r²SCAN ΔSCF on r²SCAN+rVV10 geometries gives a surface O atom (bonded to Hf, and to Nb of the adsorbate; accepting an H bond from O; level with the adsorbate-free surface's top heavy atom) beside intact adsorbed NbCl5 on amorphous HfO₂ with 6.7 OH groups/nm² (adsorbed at an areal density of 0.84/nm²) (remark: its lab check passed, but had no case like this; one small patch, and a learned potential made the glass; a bond of the surface opens) a core-level O 1s binding energy (from the vacuum level of the adsorbate-free surface, calibrated to one measured line) of 535.06 eV, a core-level O 1s binding-energy shift (relative to the substrate's own line) of 0.71 eV, an initial-state part of the O 1s shift (relative to the substrate's own line) of 0.79 eV and a final-state (screening) part of the O 1s shift (relative to the substrate's own line) of -0.08 eV.